Computed values

Calculations on MgP4O8 [P-1] with MACE-MPA-0 (machine-learned potential) yield a bulk modulus of 26 GPa.

With PET-OMat-S (machine-learned potential), we obtain for Mn₂Fe₅Pt [#99] a bulk modulus of 117 GPa.

Calculations on Mg₂GdCu [#139] with HSE12s yield a bulk modulus of 43 GPa.

With DFT (PBEsol), we obtain for ZnTiGa2 [P4/mmm] (on the lattice of MgTiGa2) a bulk modulus of 76 GPa.

With r2SCAN meta-GGA, we obtain for Cr7Ga [I4/mmm] (remark: doubtful) a bulk modulus of 114 GPa.

With HSE06 hybrid DFT, we obtain for TiWInC [#186] a bulk modulus of 177 GPa.

With MACE-MPA-0 (machine-learned potential), we obtain for Ca₂PbBiO₆ [#146] a bulk modulus of 103 GPa.

Calculations on CaIn₃ [#221] with MACE-MPA-0 (machine-learned potential) yield a bulk modulus of 30 GPa.

Calculations on Rh2Al2Sn [P-3m1] with r2SCAN meta-GGA yield a bulk modulus of 158 GPa.

With r2SCAN meta-GGA, we obtain for MgTiCdGa [#47] a bulk modulus of 87 GPa.

With SevenNet-l3i5 (machine-learned potential), we obtain for Zr₄GaSnC₂ [#187] a bulk modulus of 128 GPa.

With r2SCAN meta-GGA, we obtain for Sc₄IrCu₃ [#123] a bulk modulus of 110 GPa.

Calculations on Bi₂SO₅ [#1] with DFT (PBEsol) yield a bulk modulus of 51 GPa.

Calculations on SrRuTeO6 [P312] with N12 yield a bulk modulus of 102 GPa.

Calculations on Nb₈Co₄SnSb₃ [#8] with PET-OMat-S (machine-learned potential) yield a bulk modulus of 148 GPa.

With r2SCAN meta-GGA, we obtain for Rh7Au [Fm-3m] a bulk modulus of 261 GPa.

Calculations on Co₂PtAl₃ [#123] with rev-vdW-DF2 yield a bulk modulus of 188 GPa.

Calculations on MnNi₂ [#63] with MEAM (force field) (remark: not the ground state) yield a bulk modulus of 177 GPa.

With HSE06 hybrid DFT, we obtain for TiCoCuAl [#216] a bulk modulus of 172 GPa.

With SevenNet-0 (machine-learned potential), we obtain for Mg₂FeTaN₄ [#10] (remark: not the ground state) a bulk modulus of 160 GPa.

With rVV10, we obtain for C₅₀H₄₈N₆Se₂ [#2] a bulk modulus of 10 GPa.

Calculations on HfZrTa2N4 [R3m] with PET-OMat-S (machine-learned potential) yield a bulk modulus of 273 GPa.

With PET-OMat-S (machine-learned potential), we obtain for MgY₂S₃ [#164] a bulk modulus of 80 GPa.

With HSE06 hybrid DFT, we obtain for TaPt₃ [#59] a bulk modulus of 289 GPa.

With MACE-MPA-0 (machine-learned potential), we obtain for Ga₂AlPAs₂ [#156] a bulk modulus of 77 GPa.

Calculations on Cu2ZnTiS4 [Pmn21] with PET-OMat-S+D3(BJ) (machine-learned potential) yield a bulk modulus of 85 GPa.

With DFT (PBEsol), we obtain for FeIrNiAl [#47] a bulk modulus of 216 GPa.

Calculations on RbMgSb [#129] with PBEsol+D3(BJ) yield a bulk modulus of 27 GPa.

Calculations on BeCdZn2TeSe3 [Pm] with SevenNet-0 (machine-learned potential) yield a bulk modulus of 53 GPa.

Calculations on CePdAs₂ [#129] with DFT (PBEsol) yield a bulk modulus of 107 GPa.

Calculations on ordered Ga₀.₆Al₀.₄P₀.₈Sb₀.₂ [#44] with PET-OMAD-S (machine-learned potential) yield a bulk modulus of 72 GPa.

Calculations on ordered In₀.₆Ga₀.₄As₀.₄Sb₀.₆ [#160] with SevenNet-l3i5 (machine-learned potential) yield a bulk modulus of 40 GPa.